YGaAlN<sub>3</sub> (space group P3m1)
functional: DFT-PBEsol
harmonic mean of the directional hole effective masses: 0.547 m_e